According to rev-vdW-DF2//r2SCAN+rVV10, the reaction O-[C4H12NSi]* + HfCp2Cl2 → O-Hf(C5H5)2Cl* + [C4H12NSi]Cl (HfCp2Cl2 = dichlorobis(cyclopentadienyl)hafnium) at a full inhibitor layer of bis(dimethylamino)dimethylsilane (bound by SiMe2(NMe2)2 + H* → SiC4H12N* + C2H7N; 2.1 per nm²) on amorphous SiO2 with 4.1 OH per nm² (1.45 nm² cell) (remark: not checked against measurements; a higher saddle may lie on the way; one patch of a glass that a learned potential made; the slab has a lower form) has a transition-state energy referenced to the reactants at infinite separation of 2.37 eV and a reaction barrier from the adsorbed state of 3.18 eV. At the LAK on r2SCAN geometries level, an In atom (bonded to 5 O at 2.03 to 2.20 Å) in a-InGaZnO (In:Ga:Zn = 5:1:6) (defect-free, quenched sample 3) (remark: such values missed their lab check, which had only other elements; a learned potential made the glass; the sign means little, as η is near 1) shows a QCC C_Q for In-115 of 188 MHz. According to r2SCAN+rVV10, the NH3/MgO(100) adsorption system with a bare substrate (coverage 0.71 per nm², intact) has an E_ads (negative for stable adsorption) of -0.67 eV. According to DFT-HSE06, Ga on Pb's site in Pb2ZrTiO6 in R3m (on the 3a site with 9 O neighbours at a mean 2.77 Å) (remark: not checked against measurements) has a highest stable charge q of 1 e and a lower end of the stable charge-state range of -1 e. According to rev-vdW-DF2, a single Co adatom on bare β-Mo2N(001) (remark: the same calculation in r2SCAN+rVV10 missed its lab check on metal adatoms) has an E_ads (vs. isolated atom, negative = bound) of -4.128 eV. At the r2SCAN ΔSCF level, an O atom (of a hydroxyl; neighbours In at 2.19 Å (which has 5 O), In at 2.34 Å (6 O), In at 2.37 Å (6 O); H at 0.992 Å; 0.99 Å from the defect) at interstitial H (charge -1; as a hydroxyl; nearest metals In at 2.6 Å, In at 2.7 Å, In at 3.0 Å, In at 3.2 Å and In at 3.2 Å) in In2O3 (amorphous) (remark: a learned potential made the glass; it may ionize in a larger cell; metals trap two of the electrons, and in HSE06 such forms are almost never as stable as charge +1; includes a lasting rearrangement of the glass; without the cell's charged background, about 0.2 eV higher per unit of positive charge) shows an O 1s XPS binding energy shift vs. the mean over O atoms in the defect-free film of 1.56 eV. At the DFT-r2SCAN level, a nearest-neighbor Sb(Sn)–Zn(Sn) pair in tetragonal rutile SnO2 (charge -1) shows a Bader effective charge of an individual Sn atom at a distance of 4.7 Å from the defect center of 2.58 e and a Bader effective charge of an individual Sn atom at a distance of 4.8 Å from the defect center of 2.57 e. At the HSE06 on r2SCAN+rVV10 geometries level, layered hexagonal (held flat) GaN with Sc on 33.3% of the cation sites (clamped to the wurtzite phase's (0001) plane at -1% biaxial strain, one quasi-random Ga32Sc16N48 cell) (remark: not checked against measurements) shows an energy referenced to the wurtzite film of 387.7 meV per formula unit.